According to PBE0-D3(BJ), the gas-phase reaction AsMe2(OiPr) → AsMe2 + OiPr has an As-O internuclear distance to the outgoing ligand in the undissociated reactant of 1.805 angstrom, a total Wiberg-Mayer bond index to the leaving ligand of 0.80, a reciprocal of the compliance constant of the bond that breaks of 326 N/m, a total Bader charge of the departing ligand in the reactant complex of -0.61 e and a vertical electronic dissociation energy (unrelaxed fragments) of 307 kJ mol⁻¹.
At the PBE0-D3(BJ) level, the gas-phase reaction As(OiPr)3 → As(OiPr)2 + OiPr shows an As-O internuclear distance to the outgoing ligand in the undissociated reactant of 1.791 angstrom, a total Wiberg-Mayer bond index to the leaving ligand of 0.78, a reciprocal of the compliance constant of the bond that breaks of 321 N/m, a total Bader charge of the departing ligand in the reactant complex of -0.61 e and a vertical electronic dissociation energy (unrelaxed fragments) of 336 kJ mol⁻¹.
According to PBE0-D3(BJ), the gas-phase reaction AsMe2(OSiMe3) → AsMe2 + OSiMe3 has an As-O internuclear distance to the outgoing ligand in the undissociated reactant of 1.798 angstrom, a total Wiberg-Mayer bond index to the leaving ligand of 0.79, a reciprocal of the compliance constant of the bond that breaks of 330 N/m, a total Bader charge of the departing ligand in the reactant complex of -0.62 e and a vertical electronic dissociation energy (unrelaxed fragments) of 363 kJ mol⁻¹.
At the PBE0-D3(BJ) level, the gas-phase reaction As(OSiMe3)3 → As(OSiMe3)2 + OSiMe3 shows an As-O internuclear distance to the outgoing ligand in the undissociated reactant of 1.775 angstrom, a total Wiberg-Mayer bond index to the leaving ligand of 0.78, a reciprocal of the compliance constant of the bond that breaks of 323 N/m, a total Bader charge of the departing ligand in the reactant complex of -0.63 e and a vertical electronic dissociation energy (unrelaxed fragments) of 399 kJ mol⁻¹.